DFT results

Q: What does r2SCAN give for Ag3SbS4 (space group No. 31)?
A: The shear modulus is 12 GPa and the Young's modulus is 33 GPa.